Calculated properties

## amorphous InGaZnO₄ with a low mass density of 5.53 g cm⁻³, Zn atom (bonded to 4 O at 1.91 to 2.03 Å) (the lower in coupling of 2 such), pristine structure from quench run 1
r²SCAN with semicore states results
remark: such values missed their lab check; a learned potential made the glass
QCC C_Q for Zn-67: -23.4 MHz